Computed values

(100)-oriented tetragonal CdHg$_{4}$SSe$_{4}$ surface (space group I$\bar{4}$m2), t$_{film}$ = 6.4 Å
functional: DFT (PBEsol)
EA: 4.56 eV

ZrTeSe4 (space group C2/m), sheet, 2 layers
functional: rVV10
EA: 4.96 eV

(100)-oriented Rb2RuCl5Br surface (space group I4mm, No. 107), 10.6 Å film
functional: HSEsol
EA: 5.61 eV

rhombohedral tin sesquioxide (space group R$\bar{3}$), freestanding sheet, 2L
functional: optB86b-vdW
EA: 2.72 eV

(010)-oriented monoclinic Cd$_{3}$Se$_{2}$Te surface (space group Cc), t$_{film}$ = 7.6 Å
functional: mTASK
EA: 3.05 eV

MgCN2 (space group R-3m), (11-20) surface, 4.9 Å film
functional: DFT (LDA)
EA: 2.15 eV

(11-20)-oriented RbLi2YCl6 surface (space group R-3, No. 148), 6.5 Å film
functional: rev-vdW-DF2
EA: 2.62 eV

trigonal InSnSe$_{3}$ (indium tin selenide) (space group P$\bar{3}$1m), freestanding sheet, 2L
functional: HSE06+D3
EA: 4.79 eV

LaScO3 (space group P21/m), (001) surface, 6.4 Å film
functional: DFT (PBEsol)
EA: 1.79 eV

orthorhombic Cd$_{2}$HgTe$_{3}$ (cadmium mercury telluride) (space group Pmn2$_{1}$), (100) surface plane, t$_{film}$ = 9.2 Å
functional: HISS
EA: 3.79 eV

Al$_{2}$Si$_{2}$O$_{7}$, (010)-oriented film, about 12 Å thick, orientation given in the ordered crystal's axes, with gallium in place of the outermost aluminum
functional: DFT (r2SCAN)
EA: 3.04 eV

hexagonal CsScS$_{2}$ (cesium scandium sulfide) (space group P6$_{3}$/mmc), (11$\bar{2}$0) surface plane, t$_{film}$ = 9.6 Å
functional: SOGGA
EA: 2.08 eV

monoclinic Ga$_{3}$Al$_{2}$Sb$_{5}$ (gallium aluminum antimonide) (space group C2), (100) surface plane, t$_{film}$ = 4.8 Å
functional: hybrid DFT (HSE06)
EA: 4.46 eV

Sr$_{3}$Co$_{2}$O$_{4}$Cl$_{2}$, (101)-oriented film, thickness ≈ 8 Å
functional: hybrid DFT (HSE06)
remark: doubtful
EA: 2.41 eV

trigonal Rb$_{2}$NaIrBr$_{6}$ (rubidium sodium iridium bromide) (space group P$\bar{3}$m1), (10$\bar{1}$0) surface plane, t$_{film}$ = 12.7 Å
functional: vdW-DF
EA: 2.78 eV

tetragonal MgZn$_{2}$S$_{3}$ (magnesium zinc sulfide) (space group I$\bar{4}$m2), (100) surface plane, t$_{film}$ = 5.8 Å
functional: r2SCAN+D4
EA: 3.25 eV